{"formula": "HfZrO4", "sg": "Pc", "case": "La on Hf's site, polar orthorhombic phase, Hf and Zr in alternate (001) planes, charge 0, spin 1/2, about C1 symmetry, nucleus: Zr with 7 O at 2.05 to 2.23 Å, 3.18 Å from the atom with the most spin", "xc": "DD-PBE0 on HSE06 geometries", "remark": "a lower, rearranged state exists; the defect's images may have set the spin's place", "⁹¹Zr nuclear quadrupole coupling constant (NQCC) [MHz]": 18.2, "net spin within the atom's Voronoi cell [electrons]": -0.006}
{"formula": "Σ7 (321)[-111] symmetric tilt grain boundary in CsCl-type NiAl", "xc": "DFT (PBEsol)", "remark": "not checked against measurements", "work of separation into two free surfaces [J m-2]": 3.15}
{"formula": "aqueous conversion of [Ti(OH)4(H2O)]⁻ (trigonal bipyramidal, doublet) to [Ti(OH)4]⁻ (tetrahedral, doublet)", "case": "balanced by liquid water", "xc": "PBE0-D3(BJ)/SMD//B3LYP-D4 with no outer waters", "remark": "not checked against measurements", "standard Gibbs energy change (ΔG°, 25 °C) [kJ mol⁻¹]": -3.3}
{"formula": "clean silicon (001) 2×1 surface under an equibiaxial in-plane strain of −1.5%", "case": "reaction GeH4(g) → GeH3* + H* (dissociative adsorption) at the two atoms of one dimer (bare Si and bare Si), 2.29 nm² cell", "xc": "r²SCAN+rVV10", "ZPE correction to the activation barrier, relative to the adsorbed state [eV]": -0.02, "ΔE_ZPE of the TS with respect to the separated reactants [eV]": 0.00, "change in zero-point energy on adsorption, before reaction [eV]": 0.03, "ZPE correction to the reaction energy, separated reactants → product [eV]": 0.06}
{"formula": "a 4-atom Ni cluster on bare θ-TaN(0001), ending in Ta", "case": "lowest flat-lying form", "xc": "DFT (PBEsol)", "minimum Ni–Ni distance within the cluster [angstrom]": 2.58, "shortest adsorbate–Ta(surface) distance [angstrom]": 2.39, "cluster charge by Bader (QTAIM) partitioning [e]": -2.02, "net spin magnetization of the cluster by Hirshfeld partitioning [Bohr magnetons]": 0.0, "cluster adhesion energy referenced to the unrelaxed gas-phase cluster in its supported shape (positive means bound) [eV]": 15.72}
{"formula": "Cu self-adatom at a close-packed step on Cu(100), W impurities filling alternate edge positions", "xc": "RPBE", "remark": "the added element's arrangement is assumed", "ΔE(terrace → step foot) [eV]": -0.461}
{"formula": "dissociative electron capture by gaseous C₂H₅Cl to give CH₃CHCl⁻ and atomic hydrogen", "case": "parent molecule: chloroethane", "xc": "r²SCAN-D4//ωB97X-D3(BJ)", "remark": "not checked against measurements", "thermochemical reaction threshold ΔE(0 K) [eV]": 3.55}
{"formula": "zinc-blende Si₀.₅Ge₀.₅", "case": "Ge vacancy neighboring interstitial F (V(Ge)–Fᵢ), an ordered alloy, charge -2, spin 1/2, about Cs symmetry, nucleus: Ge with 4 Si at 2.40 to 2.43 Å, 4.13 Å from the atom with the most spin, mean of 2 alike", "xc": "HSE06 hybrid DFT", "remark": "rough, as it's sensitive to the k-mesh; the isotropic part lacks core polarization", "⁷³Ge Fermi contact hyperfine interaction [MHz]": -10.8, "⁷³Ge axial hyperfine parameter b (defined by A∥ = a + 2b) [MHz]": -1.51}
{"formula": "S substituting for Ni at the Σ5 (310)[001] symmetric tilt grain boundary in fluorite NiSi₂", "case": "substituting on the most compressed Ni site, one solute atom per 0.92 nm²", "xc": "r2SCAN meta-GGA", "remark": "not checked against measurements", "bulk-to-segregation-site energy difference for the solute, substitutional in bulk NiSi₂ as reference (negative = exothermic segregation) [eV]": -0.75}
{"formula": "(0001)-oriented α-Al₂O₃ with a hydroxylated surface, 15.3 bridge-bonded OH per nm²", "case": "reaction O-SiMe3* + H2O → O-H* + SiMe3(OH) (inhibitor's displacement; following O-H* + SiMe3(NMe2) → O-SiMe3* + HNMe2; the grafted Si is bonded to one O of the surface), 1.37 nm² cell", "xc": "HSE06-D3(BJ)//r²SCAN+rVV10", "remark": "not checked against measurements; other bonds change too; the saddle covers only part of the step", "activation energy with respect to the adsorbed reactant [eV]": 2.06, "TS energy vs. separated reactants [eV]": 1.43, "reverse activation energy from the adsorbed products [eV]": 2.11}
{"formula": "amorphous indium gallium zinc oxide with an atomic ratio of In:Ga:Zn = 3:1:2", "case": "O atom (bonded to 1 In, 1 Ga and 1 Zn; 2.73 Å from the defect) at interstitial H (charge -1; as H on metal; nearest metals Zn at 1.6 Å, In at 2.1 Å, Zn at 2.6 Å, Zn at 2.7 Å and Zn at 3.1 Å)", "xc": "LAK on r²SCAN geometries", "remark": "such values missed their lab check; a learned potential made the glass; usually not the lowest form at this charge", "¹⁷O quadrupolar coupling constant C_Q [MHz]": 3.93}
{"formula": "amorphous indium gallium zinc oxide with an atomic ratio of In:Ga:Zn = 2:1:1", "case": "O atom (neighbours Zn at 1.86 Å (which has 3 O), In at 2.19 Å (5 O), In at 2.28 Å (5 O), In at 2.47 Å (6 O); 3.86 Å from the defect) at an O vacancy (charge 0; the missing O was bonded to 3 In and 1 Ga; nearest metals In at 1.5 Å, In at 1.9 Å, Ga at 2.4 Å, In at 2.8 Å and Zn at 3.2 Å)", "xc": "LAK ΔSCF on r²SCAN geometries", "remark": "not checked against measurements; a learned potential made the glass; includes a lasting rearrangement of the glass", "ΔBE(O 1s) relative to the O mean in the defect-free film [eV]": 0.32}
{"formula": "cleavage of fluorine from surface-bound SiH₂F, with SiH₂ and F both staying adsorbed, on NbSi₂(101̄2) terminated by silicon", "xc": "harmonic transition-state theory on rev-vdW-DF2", "remark": "this method missed its lab check on barriers; the surface itself rearranges", "log10(k1/s⁻¹), forward step, T = 200 °C": 9.5, "log10(k1/s⁻¹), forward step, T = 300 °C": 10.0, "log10(k1/s⁻¹), forward step, T = 400 °C": 10.3, "log₁₀(k_−1/s⁻¹), reverse step, per site with θ = 1 for each reacting adsorbate, T = 300 °C": 8.7}
{"formula": "adsorbate-free Ta(110) surface", "case": "ordered monolayer of the phosphonic acid C12H27O3P (R-PO(OH)2 → RPO3H* + ½ H2, R = dodecyl), 4.35 molecules per nm², 1 per cell", "xc": "r²SCAN+rVV10 on rev-vdW-DF2 geometries", "remark": "not checked against measurements", "per-molecule reaction energy ΔEr (from the uncoated surface and gaseous reactant, ΔEr < 0 favorable) [eV]": -4.19, "work function of the bare surface [eV]": 5.00}
{"formula": "monoclinic HfO2", "sg": "P21/c", "case": "Si on Hf's site next to interstitial N, in its lowest form at each charge", "xc": "DD-r²SCAN", "remark": "not checked against measurements", "relaxation volume in charge state +1 with the Fermi level at the valence band maximum [Å3]": 6.0, "Ω_rel for q = +1 with EF at the conduction-band minimum [Å3]": 7.3, "gradient of formation energy against tensile biaxial strain, (001) plane, charge +1, p-type limit (EF at VBM) [meV/%]": 42, "strain sensitivity of the charged-state formation energy at the VBM, q = +1, uniaxial tensile stress along [100], signed per unit tensile strain [meV/%]": -65}
{"formula": "amorphous MoO3 with 4.1 OH per nm² (a model of molybdenum's native oxide)", "case": "reaction O-H* + Hf(NMe2)4 → O-Hf(NMe2)3* + HNMe2 (Hf(NMe2)4 = tetrakis(dimethylamido)hafnium) at a full inhibitor layer of acetic acid (bound by AcOH + OH* → C2H3O2* + H2O; 4.1 per nm²), less one molecule per cell,, 1.46 nm² cell", "xc": "rev-vdW-DF2//r²SCAN+rVV10", "remark": "not checked against measurements; a structure isn't fully relaxed; its electronic state is in doubt; one patch of a glass that a learned potential made; the reference layer relaxed to a lower form", "adsorbed-product state energy with respect to the isolated reactants [eV]": -2.34}